DFT results

Calculations on a two-dimensional structure of InTe (indium telluride) [P6_3/mmc] (1L) with LDA yield an ionization potential of 5.47 eV.
With PBE+D3(BJ), we obtain for a two-dimensional structure of AsI6Sb [R3] (2L) an ionization potential of 5.95 eV.